Simulation summary

Calculations on a (100) slab of monoclinic Fe₂LiI₆ (C2/c) with DFT-r2SCAN yield an E_surf of 0.05 J/m². Calculations on a (112̄1) slab of hexagonal Pt₂CaSi (P6₂22) with DFT-r2SCAN yield an E_surf of 1.34 J/m². With DFT-r2SCAN, we obtain for a (101) slab of orthorhombic NbZrP (Pnma) an E_surf of 2.10 J/m². With DFT-r2SCAN, we obtain for the (310) surface of Ta2CoB2 (P4/mbm) an E_surf of 3.30 J/m². With r2SCAN+U+rVV10, we obtain for the (100) surface of MnNbOF5·4H2O (P21) an E_surf of 0.47 J/m². With DFT-r2SCAN, we obtain for a (110) slab of monoclinic Ir₃Ba₂O₈ (C2/m) an E_surf of 0.80 J/m². With DFT-r2SCAN, we obtain for a (101̄4) slab of rhombohedral Mn₁₂Ge₅ (R32) an E_surf of 1.36 J/m². With DFT-r2SCAN, we obtain for a (0001) slab of shandite-type Sn₂Co₃S₂ an E_surf of 0.64 J/m². Calculations on a (111) slab of monoclinic Nb₇LaO₁₂ (P2₁/c) with DFT-r2SCAN (remark: may be polar) yield an E_surf of 1.47 J/m². With DFT-r2SCAN, we obtain for a (102) slab of orthorhombic CdSr₃S₄ (Pmmm) an E_surf of 0.41 J/m². With DFT-r2SCAN, we obtain for a (102) slab of tetragonal ZnBeSi₂P₄ (I4̄) an E_surf of 1.12 J/m². With DFT-r2SCAN, we obtain for a (001) slab of orthorhombic Cr₂V₂C₃ (Cmcm) an E_surf of 2.33 J/m².